Simulation summary

| Crystal | System | Theory | Remark | Charge state of lowest formation energy with E_F at the silicon valence band edge [e] | q at E_F = E_CBM of Si [e] |
|---|---|---|---|---|---|
| Si DB (three Si back bonds) with the DB atom replaced by B near the HfO2/Si(001) interface | at a depth of 0.6 Å in Si, measured from interface 1 between its upper (001) face and HfO2 | r2SCAN | one site in one model; shallow levels aren't counted | 0.00 | -1 |